Calculated properties

gas-phase reaction HfCl4 + Si(OH)3(Si(OH)3) → Hf(Si(OH)3)Cl3 + SiCl(OH)3, second reactant: a molecular model of an oxygen vacancy, which is an Si-Si bond; surface modeled: silica
functional: transition-state theory with Eckart tunneling on r2SCAN-D4//ωB97X-D3(BJ)
remark: not checked against measurements; the pair has a much lower bound form, so the molecule may stay on the site instead; another of the model's groups binds in the highest saddle, which may lie too low; a lower saddle may exist; the pair may be trapped as a complex
log₁₀ of the second-order rate constant (cm³ molecule⁻¹ s⁻¹) in the infinite-pressure limit at 100 °C: -25.0
log₁₀ of the second-order rate constant (cm³ molecule⁻¹ s⁻¹) in the infinite-pressure limit at 200 °C: -23.1
log₁₀ of the second-order rate constant (cm³ molecule⁻¹ s⁻¹) in the infinite-pressure limit at 300 °C: -21.9
log₁₀ of the second-order rate constant (cm³ molecule⁻¹ s⁻¹) in the infinite-pressure limit at 400 °C: -21.0

gas-phase reaction RuCl₄ + N₂H₄ → Ru(NH₂NH)Cl₃ + HCl
functional: transition-state theory with Eckart tunneling on CCSD(T)//ωB97X-D3(BJ)
remark: the same calculation in ωB97M-V missed its lab check on rates; in ωB97M-V at 300 °C it's limited by collisions, so only an upper bound; a ground state's spin is unsure; needs a change of spin, so may be far slower; overstated, as the saddle lies below the reactants; its basis overbinds saddles with such heavy atoms, so the barrier is probably too low
log10(k_∞/cm³ molecule⁻¹ s⁻¹) at 100 °C on the triplet surface: -9.4
log10(k_∞/cm³ molecule⁻¹ s⁻¹) at 200 °C on the triplet surface: -9.3
log10(k_∞/cm³ molecule⁻¹ s⁻¹) at 300 °C on the triplet surface: -9.3
log10(k_∞/cm³ molecule⁻¹ s⁻¹) at 400 °C on the triplet surface: -9.3

gas-phase abstraction MoH2(EtCp)2 + CH3 → MoH(EtCp)2 + CH4
functional: transition-state theory with Eckart tunneling on r2SCAN-D4//ωB97X-D3(BJ)
remark: not checked against measurements
log₁₀ of the second-order rate constant (cm³ molecule⁻¹ s⁻¹) in the infinite-pressure limit at 100 °C: -13.3
log₁₀ of the second-order rate constant (cm³ molecule⁻¹ s⁻¹) in the infinite-pressure limit at 200 °C: -13.2
log₁₀ of the second-order rate constant (cm³ molecule⁻¹ s⁻¹) in the infinite-pressure limit at 300 °C: -13.1
log₁₀ of the second-order rate constant (cm³ molecule⁻¹ s⁻¹) in the infinite-pressure limit at 400 °C: -13.0

gas-phase reaction B(CH₃)₂(OH) + H₂O → B(CH₃)(OH)₂ + CH₄
functional: transition-state theory with Eckart tunneling on PW6B95-D3(BJ)//ωB97X-D3(BJ)
remark: the same calculation in ωB97M-V missed its lab check on rates
log₁₀ of the second-order rate constant (cm³ molecule⁻¹ s⁻¹) in the infinite-pressure limit at 100 °C: -30.8
log₁₀ of the second-order rate constant (cm³ molecule⁻¹ s⁻¹) in the infinite-pressure limit at 200 °C: -27.3
log₁₀ of the second-order rate constant (cm³ molecule⁻¹ s⁻¹) in the infinite-pressure limit at 300 °C: -24.9
log₁₀ of the second-order rate constant (cm³ molecule⁻¹ s⁻¹) in the infinite-pressure limit at 400 °C: -23.1

gas-phase protolysis PtH(MeCp)(CH3)2 + H2 → PtH2(MeCp)(CH3) + CH4
functional: transition-state theory with Eckart tunneling on r2SCAN-D4//ωB97X-D3(BJ)
remark: the same calculation in ωB97M-V missed its lab check on rates; part of the path wasn't followed, so the barrier may be higher
log₁₀ of the second-order rate constant (cm³ molecule⁻¹ s⁻¹) in the infinite-pressure limit at 100 °C: -34.6
log₁₀ of the second-order rate constant (cm³ molecule⁻¹ s⁻¹) in the infinite-pressure limit at 200 °C: -29.8
log₁₀ of the second-order rate constant (cm³ molecule⁻¹ s⁻¹) in the infinite-pressure limit at 300 °C: -26.7
log₁₀ of the second-order rate constant (cm³ molecule⁻¹ s⁻¹) in the infinite-pressure limit at 400 °C: -24.5

gas-phase reaction of PtH(CH₃)(cod) and BH₃ yielding PtH₂(cod) and BH₂CH₃, cod: 1,5-cyclooctadiene
functional: transition-state theory with Eckart tunneling on ωB97M-V//ωB97X-D3(BJ)
remark: not checked against measurements; overstated, as the saddle lies below the reactants
log₁₀ of the second-order rate constant (cm³ molecule⁻¹ s⁻¹) in the infinite-pressure limit at 100 °C: -11.8
log₁₀ of the second-order rate constant (cm³ molecule⁻¹ s⁻¹) in the infinite-pressure limit at 200 °C: -12.3
log₁₀ of the second-order rate constant (cm³ molecule⁻¹ s⁻¹) in the infinite-pressure limit at 300 °C: -12.5
log₁₀ of the second-order rate constant (cm³ molecule⁻¹ s⁻¹) in the infinite-pressure limit at 400 °C: -12.6

gas-phase addition reaction between Nb((CH₃)₃CN)(N(CH₃)₂)3 and SiH₂Cl₂ that gives Nb(SiH₂ClNC(CH₃)₃)(N(CH₃)₂)3Cl
functional: transition-state theory with Eckart tunneling on PBE0-D3(BJ)//ωB97X-D3(BJ)
remark: not checked against measurements; a far lower saddle may exist; overstated, as the saddle lies below the reactants; may be far slower at low pressure
log₁₀ of the second-order rate constant (cm³ molecule⁻¹ s⁻¹) in the infinite-pressure limit at 100 °C: -15.4
log₁₀ of the second-order rate constant (cm³ molecule⁻¹ s⁻¹) in the infinite-pressure limit at 200 °C: -15.6
log₁₀ of the second-order rate constant (cm³ molecule⁻¹ s⁻¹) in the infinite-pressure limit at 300 °C: -15.6
log₁₀ of the second-order rate constant (cm³ molecule⁻¹ s⁻¹) in the infinite-pressure limit at 400 °C: -15.7

the gas-phase oxidative addition RuCl4 + HI → RuHCl4I
functional: transition-state theory with Eckart tunneling on PW6B95-D3(BJ)//ωB97X-D3(BJ)
remark: the same calculation in ωB97M-V missed its lab check on rates; a ground state's spin is unsure; spin-contaminated; needs a change of spin, so may be far slower; a far lower saddle may exist; may be far slower at low pressure; a path in another spin may be far faster
log10(k_∞/cm³ molecule⁻¹ s⁻¹) at 100 °C on the triplet surface: -30.0
log10(k_∞/cm³ molecule⁻¹ s⁻¹) at 200 °C on the triplet surface: -26.2
log10(k_∞/cm³ molecule⁻¹ s⁻¹) at 300 °C on the triplet surface: -23.7
log10(k_∞/cm³ molecule⁻¹ s⁻¹) at 400 °C on the triplet surface: -21.9

the gas-phase protolysis MoH2(EtCp)2 + N2H4 → MoH(NH2NH)(EtCp)2 + H2
functional: transition-state theory with Eckart tunneling on r2SCAN-D4//ωB97X-D3(BJ)
remark: the same calculation in ωB97M-V missed its lab check on rates
log₁₀ of the second-order rate constant (cm³ molecule⁻¹ s⁻¹) in the infinite-pressure limit at 100 °C: -46.9
log₁₀ of the second-order rate constant (cm³ molecule⁻¹ s⁻¹) in the infinite-pressure limit at 200 °C: -40.1
log₁₀ of the second-order rate constant (cm³ molecule⁻¹ s⁻¹) in the infinite-pressure limit at 300 °C: -35.7
log₁₀ of the second-order rate constant (cm³ molecule⁻¹ s⁻¹) in the infinite-pressure limit at 400 °C: -32.6

RhH(CO)₃ + N₂H₄ → RhH(NH₂)₂(CO)₃ (gas phase, oxidative addition)
functional: transition-state theory with Eckart tunneling on PW6B95-D3(BJ)//ωB97X-D3(BJ)
remark: the same calculation in ωB97M-V missed its lab check on rates; spin-contaminated; may be far slower at low pressure
log₁₀ of the second-order rate constant (cm³ molecule⁻¹ s⁻¹) in the infinite-pressure limit at 100 °C: -43.1
log₁₀ of the second-order rate constant (cm³ molecule⁻¹ s⁻¹) in the infinite-pressure limit at 200 °C: -36.7
log₁₀ of the second-order rate constant (cm³ molecule⁻¹ s⁻¹) in the infinite-pressure limit at 300 °C: -32.5
log₁₀ of the second-order rate constant (cm³ molecule⁻¹ s⁻¹) in the infinite-pressure limit at 400 °C: -29.5

gas-phase formation of InHF₂ and SiF(CH₃)₃ from InF₃ and SiH(CH₃)₃ via ligand exchange
functional: transition-state theory with Eckart tunneling on CCSD(T)//ωB97X-D3(BJ)
remark: not checked against measurements; overstated, as the saddle lies below the reactants; its basis overbinds saddles with such heavy atoms, so the barrier is probably too low
log₁₀ of the second-order rate constant (cm³ molecule⁻¹ s⁻¹) in the infinite-pressure limit at 100 °C: -11.0
log₁₀ of the second-order rate constant (cm³ molecule⁻¹ s⁻¹) in the infinite-pressure limit at 200 °C: -11.8
log₁₀ of the second-order rate constant (cm³ molecule⁻¹ s⁻¹) in the infinite-pressure limit at 300 °C: -12.2
log₁₀ of the second-order rate constant (cm³ molecule⁻¹ s⁻¹) in the infinite-pressure limit at 400 °C: -12.5

the gas-phase ligand exchange Co(acac)2 + SiH(CH3)3 → CoH(acac) + Si(CH3)3(OC(CH3)(CHC(CH3)(O))), acac: acetylacetonate
functional: transition-state theory with Eckart tunneling on ωB97M-V//ωB97X-D3(BJ)
remark: not checked against measurements
log₁₀ of the second-order rate constant (cm³ molecule⁻¹ s⁻¹) in the infinite-pressure limit at 100 °C: -27.7
log₁₀ of the second-order rate constant (cm³ molecule⁻¹ s⁻¹) in the infinite-pressure limit at 200 °C: -25.1
log₁₀ of the second-order rate constant (cm³ molecule⁻¹ s⁻¹) in the infinite-pressure limit at 300 °C: -23.3
log₁₀ of the second-order rate constant (cm³ molecule⁻¹ s⁻¹) in the infinite-pressure limit at 400 °C: -22.1

insertion SiF₄(g) + SiF₂(g) → SiF₃SiF₃(g)
functional: transition-state theory with Eckart tunneling on CCSD(T)//ωB97X-D3(BJ)
remark: the same calculation in ωB97M-V missed its lab check on rates; may be far slower at low pressure
log₁₀ of the second-order rate constant (cm³ molecule⁻¹ s⁻¹) in the infinite-pressure limit at 100 °C: -27.3
log₁₀ of the second-order rate constant (cm³ molecule⁻¹ s⁻¹) in the infinite-pressure limit at 200 °C: -24.4
log₁₀ of the second-order rate constant (cm³ molecule⁻¹ s⁻¹) in the infinite-pressure limit at 300 °C: -22.5
log₁₀ of the second-order rate constant (cm³ molecule⁻¹ s⁻¹) in the infinite-pressure limit at 400 °C: -21.1

gas-phase formation of HfH₂Cl₂ and SiH₃Cl from HfHCl₃ and SiH₄ via ligand exchange
functional: transition-state theory with Eckart tunneling on r2SCAN-D4//ωB97X-D3(BJ)
remark: not checked against measurements
log₁₀ of the second-order rate constant (cm³ molecule⁻¹ s⁻¹) in the infinite-pressure limit at 100 °C: -27.8
log₁₀ of the second-order rate constant (cm³ molecule⁻¹ s⁻¹) in the infinite-pressure limit at 200 °C: -24.8
log₁₀ of the second-order rate constant (cm³ molecule⁻¹ s⁻¹) in the infinite-pressure limit at 300 °C: -22.8
log₁₀ of the second-order rate constant (cm³ molecule⁻¹ s⁻¹) in the infinite-pressure limit at 400 °C: -21.4

addition reaction VOCl₃ + HI → V(OH)Cl₃I in the gas phase
functional: transition-state theory with Eckart tunneling on r2SCAN-D4//ωB97X-D3(BJ)
remark: not checked against measurements; may be far slower at low pressure
log₁₀ of the second-order rate constant (cm³ molecule⁻¹ s⁻¹) in the infinite-pressure limit at 100 °C: -23.6
log₁₀ of the second-order rate constant (cm³ molecule⁻¹ s⁻¹) in the infinite-pressure limit at 200 °C: -21.5
log₁₀ of the second-order rate constant (cm³ molecule⁻¹ s⁻¹) in the infinite-pressure limit at 300 °C: -20.0
log₁₀ of the second-order rate constant (cm³ molecule⁻¹ s⁻¹) in the infinite-pressure limit at 400 °C: -19.0

gas-phase formation of BBr₂Cl and Al(CH₃)₂Br from BBr₃ and Al(CH₃)₂Cl via ligand exchange
functional: transition-state theory with Eckart tunneling on CCSD(T)//ωB97X-D3(BJ)
remark: not checked against measurements; overstated, as the saddle lies below the reactants; its basis overbinds saddles with such heavy atoms, so the barrier is probably too low
log₁₀ of the second-order rate constant (cm³ molecule⁻¹ s⁻¹) in the infinite-pressure limit at 100 °C: -12.9
log₁₀ of the second-order rate constant (cm³ molecule⁻¹ s⁻¹) in the infinite-pressure limit at 200 °C: -13.4
log₁₀ of the second-order rate constant (cm³ molecule⁻¹ s⁻¹) in the infinite-pressure limit at 300 °C: -13.7
log₁₀ of the second-order rate constant (cm³ molecule⁻¹ s⁻¹) in the infinite-pressure limit at 400 °C: -13.8

insertion RuOF₄(g) + SiF₂(g) → RuO(SiF₃)F₃(g)
functional: transition-state theory with Eckart tunneling on CCSD(T)//ωB97X-D3(BJ) (ωB97X-V for some structures)
remark: the same calculation in ωB97M-V missed its lab check on rates; overstated, as the saddle lies below the reactants; may be far slower at low pressure; its basis overbinds saddles with such heavy atoms, so the barrier is probably too low
log₁₀ of the second-order rate constant (cm³ molecule⁻¹ s⁻¹) in the infinite-pressure limit at 100 °C: -13.8
log₁₀ of the second-order rate constant (cm³ molecule⁻¹ s⁻¹) in the infinite-pressure limit at 200 °C: -13.8
log₁₀ of the second-order rate constant (cm³ molecule⁻¹ s⁻¹) in the infinite-pressure limit at 300 °C: -13.9
log₁₀ of the second-order rate constant (cm³ molecule⁻¹ s⁻¹) in the infinite-pressure limit at 400 °C: -13.8

the gas-phase ligand exchange Hf(N(CH3)2)3Cp + AlCl3 → Hf(N(CH3)2)3Cl + AlCpCl2
functional: transition-state theory with Eckart tunneling on PBE0-D3(BJ)//ωB97X-D3(BJ)
remark: not checked against measurements; overstated, as the saddle lies below the reactants; the pair may be trapped as a complex
log₁₀ of the second-order rate constant (cm³ molecule⁻¹ s⁻¹) in the infinite-pressure limit at 100 °C: -9.9
log₁₀ of the second-order rate constant (cm³ molecule⁻¹ s⁻¹) in the infinite-pressure limit at 200 °C: -11.2
log₁₀ of the second-order rate constant (cm³ molecule⁻¹ s⁻¹) in the infinite-pressure limit at 300 °C: -12.2
log₁₀ of the second-order rate constant (cm³ molecule⁻¹ s⁻¹) in the infinite-pressure limit at 400 °C: -12.9

gas-phase oxidative addition TaHCp2 + H2O → TaH2Cp2(OH)
functional: transition-state theory with Eckart tunneling on r2SCAN-D4//ωB97X-D3(BJ)
remark: the same calculation in ωB97M-V missed its lab check on rates; needs a change of spin, so may be far slower; may be far slower at low pressure; a path in another spin may be far faster; strong spin-orbit coupling is left out
log10 k_HPL (singlet pathway, T = 100 °C, k in cm³/molecule/s): -13.7
log10 k_HPL (singlet pathway, T = 200 °C, k in cm³/molecule/s): -13.8
log10 k_HPL (singlet pathway, T = 300 °C, k in cm³/molecule/s): -13.8
log10 k_HPL (singlet pathway, T = 400 °C, k in cm³/molecule/s): -13.7

the gas-phase abstraction Cu(Me-amd) + CH3 → Cu(CH3NC(CH2)NCH3) + CH4, Me-amd: N,N'-dimethylacetamidinate
functional: transition-state theory with Eckart tunneling on r2SCAN-D4//ωB97X-D3(BJ)
remark: not checked against measurements
log₁₀ of the second-order rate constant (cm³ molecule⁻¹ s⁻¹) in the infinite-pressure limit at 100 °C: -16.2
log₁₀ of the second-order rate constant (cm³ molecule⁻¹ s⁻¹) in the infinite-pressure limit at 200 °C: -15.6
log₁₀ of the second-order rate constant (cm³ molecule⁻¹ s⁻¹) in the infinite-pressure limit at 300 °C: -15.2
log₁₀ of the second-order rate constant (cm³ molecule⁻¹ s⁻¹) in the infinite-pressure limit at 400 °C: -14.9

gas-phase reaction PtHCl(CO)₂ + H₂ → PtH₂(CO)₂ + HCl
functional: transition-state theory with Eckart tunneling on PBE0-D3(BJ)//ωB97X-D3(BJ)
remark: the same calculation in ωB97M-V missed its lab check on rates
log₁₀ of the second-order rate constant (cm³ molecule⁻¹ s⁻¹) in the infinite-pressure limit at 100 °C: -28.2
log₁₀ of the second-order rate constant (cm³ molecule⁻¹ s⁻¹) in the infinite-pressure limit at 200 °C: -24.8
log₁₀ of the second-order rate constant (cm³ molecule⁻¹ s⁻¹) in the infinite-pressure limit at 300 °C: -22.6
log₁₀ of the second-order rate constant (cm³ molecule⁻¹ s⁻¹) in the infinite-pressure limit at 400 °C: -21.0

gas-phase reaction Si(CH₃)₃(N(CH₃)₂) + HBr → SiBr(CH₃)₃ + HN(CH₃)₂
functional: transition-state theory with Eckart tunneling on ωB97M-V//ωB97X-D3(BJ)
remark: this method missed its lab check on rates; overstated, as the saddle lies below the reactants
log₁₀ of the second-order rate constant (cm³ molecule⁻¹ s⁻¹) in the infinite-pressure limit at 100 °C: -15.8
log₁₀ of the second-order rate constant (cm³ molecule⁻¹ s⁻¹) in the infinite-pressure limit at 200 °C: -15.5
log₁₀ of the second-order rate constant (cm³ molecule⁻¹ s⁻¹) in the infinite-pressure limit at 300 °C: -15.3
log₁₀ of the second-order rate constant (cm³ molecule⁻¹ s⁻¹) in the infinite-pressure limit at 400 °C: -15.2

gas-phase reaction Pt(NH₂)F₅ + NH₃ → Pt(NH₂)₂F₄ + HF
functional: transition-state theory with Eckart tunneling on PBE0-D3(BJ)//ωB97X-D3(BJ)
remark: the same calculation in ωB97M-V missed its lab check on rates; needs a change of spin, so may be far slower; overstated, as the saddle lies below the reactants; a path in another spin may be far faster; strong spin-orbit coupling is left out
log10(k_∞/cm³ molecule⁻¹ s⁻¹) at 100 °C on the triplet surface: -14.1
log10(k_∞/cm³ molecule⁻¹ s⁻¹) at 200 °C on the triplet surface: -13.7
log10(k_∞/cm³ molecule⁻¹ s⁻¹) at 300 °C on the triplet surface: -13.4
log10(k_∞/cm³ molecule⁻¹ s⁻¹) at 400 °C on the triplet surface: -13.1

gas-phase reaction SiH₂(OCH₃)₂ + H₂ → SiH₃OCH₃ + CH₃OH
functional: transition-state theory with Eckart tunneling on ωB97M-V//ωB97X-D3(BJ)
remark: this method missed its lab check on rates
log₁₀ of the second-order rate constant (cm³ molecule⁻¹ s⁻¹) in the infinite-pressure limit at 100 °C: -42.2
log₁₀ of the second-order rate constant (cm³ molecule⁻¹ s⁻¹) in the infinite-pressure limit at 200 °C: -35.8
log₁₀ of the second-order rate constant (cm³ molecule⁻¹ s⁻¹) in the infinite-pressure limit at 300 °C: -31.7
log₁₀ of the second-order rate constant (cm³ molecule⁻¹ s⁻¹) in the infinite-pressure limit at 400 °C: -28.7

gas-phase oxygen transfer Ir(C2H4)(acac) + N2O → IrO(C2H4)(acac) + N2, acac: acetylacetonate
functional: transition-state theory with Eckart tunneling on PW6B95-D3(BJ)//ωB97X-D3(BJ)
remark: the same calculation in ωB97M-V missed its lab check on rates; spin-contaminated; needs a change of spin, so may be far slower; strong spin-orbit coupling is left out; a far lower saddle may exist
log10 k_HPL (singlet pathway, T = 100 °C, k in cm³/molecule/s): -13.0
log10 k_HPL (singlet pathway, T = 200 °C, k in cm³/molecule/s): -13.1
log10 k_HPL (singlet pathway, T = 300 °C, k in cm³/molecule/s): -13.2
log10 k_HPL (singlet pathway, T = 400 °C, k in cm³/molecule/s): -13.2

gas-phase reaction Pt(CH₃)₂(cod) + Al(CH₃)₂Cl → Pt(CH₃)Cl(cod) + Al(CH₃)₃, cod: 1,5-cyclooctadiene
functional: transition-state theory with Eckart tunneling on r2SCAN-D4//ωB97X-D3(BJ)
remark: not checked against measurements; part of the path wasn't followed, so the barrier may be higher; overstated, as the saddle lies below the reactants
log₁₀ of the second-order rate constant (cm³ molecule⁻¹ s⁻¹) in the infinite-pressure limit at 100 °C: -17.2
log₁₀ of the second-order rate constant (cm³ molecule⁻¹ s⁻¹) in the infinite-pressure limit at 200 °C: -16.8
log₁₀ of the second-order rate constant (cm³ molecule⁻¹ s⁻¹) in the infinite-pressure limit at 300 °C: -16.6
log₁₀ of the second-order rate constant (cm³ molecule⁻¹ s⁻¹) in the infinite-pressure limit at 400 °C: -16.5

In(CH₂)(CH₃)₂ + OH abstraction channel of the gas-phase O + In(CH₃)₃ reaction
functional: transition-state theory with Eckart tunneling on CCSD(T)//ωB97X-D3(BJ)
remark: this method's rates of abstraction were about tenfold off measurements; in ωB97M-V at 300 °C it's limited by collisions, so only an upper bound; overstated, as the saddle lies below the reactants; the pair may be trapped as a complex; its basis overbinds saddles with such heavy atoms, so the barrier is probably too low
log₁₀ of the second-order rate constant (cm³ molecule⁻¹ s⁻¹) in the infinite-pressure limit at 100 °C: -9.2
log₁₀ of the second-order rate constant (cm³ molecule⁻¹ s⁻¹) in the infinite-pressure limit at 200 °C: -9.2
log₁₀ of the second-order rate constant (cm³ molecule⁻¹ s⁻¹) in the infinite-pressure limit at 300 °C: -9.2
log₁₀ of the second-order rate constant (cm³ molecule⁻¹ s⁻¹) in the infinite-pressure limit at 400 °C: -9.1

oxidative addition of N₂H₄ to Pt(CH₃)₂(cod) in the gas phase, giving Pt(CH₃)₂(NH₂)₂(cod), cod: 1,5-cyclooctadiene
functional: transition-state theory with Eckart tunneling on PBE0-D3(BJ)//ωB97X-D3(BJ)
remark: the same calculation in ωB97M-V missed its lab check on rates; spin-contaminated; may be far slower at low pressure
log₁₀ of the second-order rate constant (cm³ molecule⁻¹ s⁻¹) in the infinite-pressure limit at 100 °C: -51.4
log₁₀ of the second-order rate constant (cm³ molecule⁻¹ s⁻¹) in the infinite-pressure limit at 200 °C: -43.5
log₁₀ of the second-order rate constant (cm³ molecule⁻¹ s⁻¹) in the infinite-pressure limit at 300 °C: -38.3
log₁₀ of the second-order rate constant (cm³ molecule⁻¹ s⁻¹) in the infinite-pressure limit at 400 °C: -34.6

gas-phase formation of TiClF₃ and SiF(CH₃)₃ from TiF₄ and SiCl(CH₃)₃ via ligand exchange
functional: transition-state theory with Eckart tunneling on ωB97M-V//ωB97X-D3(BJ)
remark: not checked against measurements
log₁₀ of the second-order rate constant (cm³ molecule⁻¹ s⁻¹) in the infinite-pressure limit at 100 °C: -24.6
log₁₀ of the second-order rate constant (cm³ molecule⁻¹ s⁻¹) in the infinite-pressure limit at 200 °C: -22.6
log₁₀ of the second-order rate constant (cm³ molecule⁻¹ s⁻¹) in the infinite-pressure limit at 300 °C: -21.2
log₁₀ of the second-order rate constant (cm³ molecule⁻¹ s⁻¹) in the infinite-pressure limit at 400 °C: -20.2

gas-phase reaction IrHF₅ + H₂ → IrH₂F₄ + HF
functional: transition-state theory with Eckart tunneling on r2SCAN-D4//ωB97X-D3(BJ)
remark: the same calculation in ωB97M-V missed its lab check on rates; one step's saddle wasn't found in DFT; needs a change of spin, so may be far slower; a far lower saddle may exist; a path in another spin may be far faster; strong spin-orbit coupling is left out
decadic logarithm of the limiting high-pressure rate coefficient k_∞ (cm³ molecule⁻¹ s⁻¹) for reaction on the doublet surface at 100 °C: -34.8
decadic logarithm of the limiting high-pressure rate coefficient k_∞ (cm³ molecule⁻¹ s⁻¹) for reaction on the doublet surface at 200 °C: -30.2
decadic logarithm of the limiting high-pressure rate coefficient k_∞ (cm³ molecule⁻¹ s⁻¹) for reaction on the doublet surface at 300 °C: -26.9
decadic logarithm of the limiting high-pressure rate coefficient k_∞ (cm³ molecule⁻¹ s⁻¹) for reaction on the doublet surface at 400 °C: -24.6

gas-phase abstraction from Pt(CH₃)₂(CO)₂ by OH to form Pt(CH₂)(CH₃)(CO)₂ and H₂O
functional: transition-state theory with Eckart tunneling on PBE0-D3(BJ)//ωB97X-D3(BJ)
remark: not checked against measurements; overstated, as the saddle lies below the reactants
log₁₀ of the second-order rate constant (cm³ molecule⁻¹ s⁻¹) in the infinite-pressure limit at 100 °C: -10.9
log₁₀ of the second-order rate constant (cm³ molecule⁻¹ s⁻¹) in the infinite-pressure limit at 200 °C: -11.2
log₁₀ of the second-order rate constant (cm³ molecule⁻¹ s⁻¹) in the infinite-pressure limit at 300 °C: -11.4
log₁₀ of the second-order rate constant (cm³ molecule⁻¹ s⁻¹) in the infinite-pressure limit at 400 °C: -11.5

gas-phase ligand metathesis Pt(acac)2 + BCl₃ → Pt(acac)Cl + BCl₂OC(CH₃)(CHC(CH₃)(O)), acac: acetylacetonate
functional: transition-state theory with Eckart tunneling on PBE0-D3(BJ)//ωB97X-D3(BJ)
remark: not checked against measurements; the pair may be trapped as a complex
log₁₀ of the second-order rate constant (cm³ molecule⁻¹ s⁻¹) in the infinite-pressure limit at 100 °C: -19.7
log₁₀ of the second-order rate constant (cm³ molecule⁻¹ s⁻¹) in the infinite-pressure limit at 200 °C: -18.7
log₁₀ of the second-order rate constant (cm³ molecule⁻¹ s⁻¹) in the infinite-pressure limit at 300 °C: -18.0
log₁₀ of the second-order rate constant (cm³ molecule⁻¹ s⁻¹) in the infinite-pressure limit at 400 °C: -17.5